DFT results

| compound | space group | case | functional | result |
|---|---|---|---|---|
| thallium telluride (TlTe) | #160 | - | Boltzmann transport at a constant relaxation time (r2SCAN's bands fitted to HSE06's, with spin-orbit coupling) | undoped Seebeck coefficient at 300 K -9 uV/K; conductivity effective mass at an electron concentration of 10²⁰ cm⁻³ and 300 K 0.26 m₀; n-type Seebeck coefficient S (CRTA, n = 10²⁰ cm⁻³, T = 300 K) -77 uV/K; hole conductivity effective mass m*_c (p = 10²⁰ cm⁻³, T = 300 K) 0.25 m₀; S (p-type, 10²⁰ cm⁻³, 300 K, constant τ) 51 uV/K; n-type Fermi surface complexity factor N_v*K* at 10²⁰ cm⁻³ and 300 K 4.0 |
| lanthanum scandium copper antimonide (La2ScCu3Sb4) | #122 | temperature: 300, bands: hse06 | Boltzmann transport at a constant relaxation time (r2SCAN's bands fitted to HSE06's, with spin-orbit coupling) | undoped Seebeck coefficient at 300 K -52 uV/K |
| HfMoSe2Te2 | #164 | temperature: 300, bands: hse06 | Boltzmann transport at a constant relaxation time (r2SCAN's bands fitted to HSE06's, with spin-orbit coupling) | undoped Seebeck coefficient at 300 K -140 uV/K |
| Sn3Ge | P-4m2 | - | Boltzmann transport at a constant relaxation time (r2SCAN's bands fitted to HSE06's, with spin-orbit coupling) | undoped Seebeck coefficient at 300 K -10 uV/K; conductivity effective mass at an electron concentration of 10²⁰ cm⁻³ and 300 K 0.16 m₀; n-type Seebeck coefficient S (CRTA, n = 10²⁰ cm⁻³, T = 300 K) -43 uV/K; hole conductivity effective mass m*_c (p = 10²⁰ cm⁻³, T = 300 K) 0.30 m₀; S (p-type, 10²⁰ cm⁻³, 300 K, constant τ) 25 uV/K; n-type Fermi surface complexity factor N_v*K* at 10²⁰ cm⁻³ and 300 K 3.1 |
| AgCuHgSnTe4 | #82 | temperature: 300 | a constant relaxation time in r2SCAN with spin-orbit coupling | undoped Seebeck coefficient at 300 K -12 uV/K |
| HfSeTe | #156 | temperature: 300, bands: hse06 | Boltzmann transport at a constant relaxation time (r2SCAN's bands fitted to HSE06's, with spin-orbit coupling) | undoped Seebeck coefficient at 300 K 78 uV/K |
| radium lead oxide (Ra3PbO) | #194 | temperature: 300, bands: hse06 | Boltzmann transport at a constant relaxation time (r2SCAN's bands fitted to HSE06's, with spin-orbit coupling) | undoped Seebeck coefficient at 300 K 4 uV/K |
| BiCuSeTe | #160 | temperature: 300, bands: hse06 | Boltzmann transport at a constant relaxation time (r2SCAN's bands fitted to HSE06's, with spin-orbit coupling) | undoped Seebeck coefficient at 300 K -108 uV/K |
| tsumoite (BiTe) | - | - | Boltzmann transport at a constant relaxation time (r2SCAN's bands fitted to HSE06's, with spin-orbit coupling) | undoped Seebeck coefficient at 300 K 43 uV/K; conductivity effective mass at an electron concentration of 10²⁰ cm⁻³ and 300 K 0.39 m₀; n-type Seebeck coefficient S (CRTA, n = 10²⁰ cm⁻³, T = 300 K) -50 uV/K; hole conductivity effective mass m*_c (p = 10²⁰ cm⁻³, T = 300 K) 0.24 m₀; S (p-type, 10²⁰ cm⁻³, 300 K, constant τ) 63 uV/K; n-type Fermi surface complexity factor N_v*K* at 10²⁰ cm⁻³ and 300 K 2.1 |
| magnesium lead oxide (Mg3PbO) | #221 | temperature: 300, bands: hse06 | Boltzmann transport at a constant relaxation time (r2SCAN's bands fitted to HSE06's, with spin-orbit coupling) | undoped Seebeck coefficient at 300 K 21 uV/K |
| Ba2Ge3N4Sr4 | #68 | temperature: 300, bands: hse06 | Boltzmann transport at a constant relaxation time (r2SCAN's bands fitted to HSE06's, with spin-orbit coupling) | undoped Seebeck coefficient at 300 K 154 uV/K |